DFT results

Within LAK on r2SCAN geometries, an O atom (bonded to 2 Ga and 1 Zn at 1.83 to 1.98 Å) in amorphous InGaZnO4 of low density (5.24 g/cm³) (defect-free, quenched sample 7) (remark: such values missed their lab check; a learned potential made the glass) is found to have a ¹⁷O C_Q of 5.29 MHz.